Simulation summary

(0001) surface of β-Si3N4 with NH2 and NH coverages of 6.0 and 6.0 nm⁻², N atom (in Cl3H3MoN2; bonded to H, N and Mo) of the adsorbed product of the step N-MoCl4* + N2H4 → N-MoCl3(NHNH2)* + HCl (earlier: MoCl5 binds at N-H and loses Cl as HCl), coverage 0.67 per nm²
functional: r²SCAN ΔSCF on r²SCAN+rVV10 geometries
remark: not checked against measurements; the product may have lower forms
N 1s binding energy shift relative to N bonded to 2 H and N in gas-phase N2H4: -3.76 eV
initial-state N 1s binding energy shift with respect to N bound to 2 H and another N in gaseous N2H4: -0.75 eV
core-hole screening contribution to the N 1s binding energy shift with respect to N bound to 2 H and another N in gaseous N2H4: -3.01 eV

SiO2 (amorphous, 4.1 surface OH per nm²), N atom (in C6H16HfN2; bonded to 2 C and Hf; one of 2 alike) of the adsorbed product of the step O-H* + O-Hf(NEtMe)3* → (O)2Hf(NEtMe)2* + HNEtMe (earlier: Hf(NEtMe)4 binds at O-H and loses NEtMe as HNEtMe), coverage 0.69 per nm²
functional: HSE06 ΔSCF on r²SCAN+rVV10 geometries
remark: not checked against measurements; one small patch, and a learned potential made the glass; the surface is metastable, as it has a lower form; the product may have lower forms
ΔBE(N 1s) relative to N bonded to 2 C and 1 Hf in Hf(NEtMe)4(g): 0.47 eV

(2×2) phase of fcc-site O on Ir(111) at 1/4 ML coverage, N atom (in C4H12NSi; bonded to 2 C and Si, and to Ir of the surface) of reacted SiMe3(NMe2) (split into C4H12NSi (on Ir and O) and CH3 (on O)), coverage 0.98 per nm²
functional: RPBE ΔSCF on r²SCAN+rVV10 geometries
remark: not checked against measurements; other products may be lower
N 1s core-level shift vs. N bound to 2 C and Si in gas-phase DMATMS after adding the work function of the adsorbate-free surface: 1.10 eV

wurtzite GaN [P63mc], In on Ga's site, charge 0, atom: N with 3 Ga at 1.93 Å and 1 In at 2.11 Å, 2.1 Å from the defect
functional: HSE06 ΔSCF on r²SCAN geometries
remark: such values missed their lab check
E_B(N 1s) − E_B(N 1s, perfect crystal): -0.16 eV

clean amorphous InGaZnO4 surface, N atom (bonded to 2 C and Ti, and to Ga of the surface) of intact adsorbed Ti(NMe2)4, coverage 0.86 per nm²
functional: r²SCAN ΔSCF on r²SCAN+rVV10 geometries
remark: not checked against measurements; one small patch, and a learned potential made the glass; at best metastable, as a reacted form is lower
N 1s binding energy shift relative to N bonded to 2 C and Ti in gas-phase TDMAT: 1.21 eV
initial-state part of the N 1s shift (relative to N bonded to 2 C and Ti in gaseous Ti(NMe2)4): 2.28 eV
final-state (screening) part of the N 1s shift (relative to N bonded to 2 C and Ti in gaseous Ti(NMe2)4): -1.07 eV

hydroxylated m-HfO2(-111) with terminal and bridging OH coverages of 2.3 and 2.3 nm⁻², N atom (bonded to 3 C, and to Hf of the surface) of intact adsorbed NEt3, coverage 0.76 per nm²
functional: HSE06 ΔSCF on r²SCAN+rVV10 geometries
remark: not checked against measurements
core-level N 1s binding-energy shift (relative to N bonded to 3 C in gaseous NEt3): 0.43 eV

SiO2 over Si3N4, N atom (bonded to 3 Si at 1.71 to 1.79 Å; 3.1 Å from the defect's centre; 3.9 Å into the amorphous Si3N4 from the interface) at an N vacancy (charge +1; 5.8 Å into the amorphous Si3N4 from the interface) in a stack
functional: r²SCAN ΔSCF on HSE06 geometries
remark: atoms' shifts narrowly missed their lab check; one small model of the interface; atoms move off their sites; not converged with the cell's size
E_B − ⟨E_B⟩ for N 1s (average taken inside the amorphous Si3N4 without the defect): -0.10 eV

pristine ruthenium (0001) substrate, N atom (bonded to 2 H and C, and to Ru of the surface) of intact adsorbed BuNH2, coverage 0.99 per nm²
functional: r²SCAN ΔSCF on r²SCAN+rVV10 geometries
remark: not checked against measurements
core-level N 1s binding-energy shift (relative to N bonded to 2 H and C in gaseous BuNH2, after adding the adsorbate-free surface's work function): 0.02 eV
initial-state part of the N 1s shift (relative to N bonded to 2 H and C in gaseous BuNH2, after adding the adsorbate-free surface's work function): 3.15 eV
final-state (screening) part of the N 1s shift (relative to N bonded to 2 H and C in gaseous BuNH2, after adding the adsorbate-free surface's work function): -3.13 eV

bare (10-10) face of AlN, N atom (bonded to 2 H and C, and to Al of the surface; donating an H bond to N) of intact adsorbed aniline, coverage 1.08 per nm²
functional: r²SCAN ΔSCF on r²SCAN+rVV10 geometries
remark: not checked against measurements
N 1s XPS chemical shift vs. N bonded to 2 H and C in gas-phase aniline (C6H5NH2): 0.51 eV
initial-state part of the N 1s shift (relative to N bonded to 2 H and C in gaseous aniline): 2.07 eV
final-state (screening) part of the N 1s shift (relative to N bonded to 2 H and C in gaseous aniline): -1.56 eV